trisilylamine adsorbed on amorphous Si3N4 with 4.3 NH2 and 4.3 NH per nm² (coverage 0.86 per nm², intact) was studied in r2SCAN+rVV10 (remark: one small patch, and a learned potential made the glass; the surface is metastable, as it has a lower form), where its shortest nonbonded distance from adsorbate Si to surface N equals 2.56 Å and its largest change in Si-N bond length on adsorption equals 0.053 Å.